Computed values

DFT-r2SCAN gives PbNiF6 [R-3, No. 148] a G_Hill of 27.03 GPa, a Young's modulus E in the Hill approximation of 64.77 GPa, an elastic stiffness c11 of 60.56 GPa, an elastic stiffness c12 of 4.28 GPa, an elastic stiffness c13 of 33.40 GPa and an elastic stiffness c33 of 88.65 GPa.
DFT-r2SCAN predicts that Pt9MnZr2 [P4/mmm, No. 123] has a magnetic moment per atom of 0.41 Bohr magnetons per atom.
DFT-HSE06 gives SnSi4O9 [C2] a minimum first-shell coordination distance d_min of O of 1.600 angstrom and a longest O–X distance (X = first-shell neighbor) of 1.866 angstrom.
DFT-HSE06 predicts that AlLu4SiNO8 [P21/c, No. 14] (remark: without LO-TO splitting) has an ω_max(Γ) of 1062 1/cm.
DFT-PBEsol gives Zr4PSe5 [C2/m, No. 12] (+0.8% biaxial strain in the (001) plane) an atomic volume of 22.4 Å3/atom.
TASK gives CoZnSe2 [P-4m2, No. 115] a magnetic moment per atom of 0.00 Bohr magnetons per atom.
PET-OMat-S (machine-learned potential) gives Fe2V3Nb3 [C2/m, No. 12] a G_Hill of 60.49 GPa, a Young's modulus E in the Hill approximation of 163.3 GPa, an E_rel (reference: Fmmm ordering, 75% unlike pairs) of -14.48 meV/atom, a Poisson's ratio ν_H in the Hill approximation of 0.350, a longitudinal sound speed in the polycrystalline material of 5.805 km/s and an isotropic aggregate V_S of 2.791 km/s.
DFT-r2SCAN gives CdPb5Se3S3 [P4/mmm, No. 123] (remark: without LO-TO splitting) an ω_max(Γ) of 204 1/cm.
DFT-HSE06 gives K2Se5 [C2/m, No. 12] a minimum first-shell coordination distance d_min of Se of 2.351 angstrom and a longest Se–X distance (X = first-shell neighbor) of 2.664 angstrom.
r²SCAN+SOC gives Zr2S [P63/mmc, No. 194] (at 5 GPa) an atomic volume of 19.7 Å3/atom.
DFT-PBEsol gives PbTl2Br4 [C2/m, No. 12] an electron effective mass m* of 0.26 m_e.
DFT-HSE06 gives HgLi2GeTe2S2 [C2, No. 5] a calculated E_g (direct) of 1.958 eV.
PET-OMat-S (machine-learned potential) gives CoRu3Sc2 [R-3m, No. 166] (+2% uniaxial strain along [0001]) a strain energy of 4.181 meV/atom and an axial stress under uniaxial loading (tensile positive) of 4.231 GPa.
DFT-r2SCAN gives ordered BaZr0.75Ti0.25O3 [P4/mmm, No. 123] an electron effective mass m* of 0.78 m_e.
DFT-PBEsol predicts that Bi2Sc4La2S [Cm, No. 8] has an atomic volume of 26.0 Å3/atom.
TASK predicts that BSb [P42/mnm, No. 136] has an electron effective mass m* of 0.35 m_e.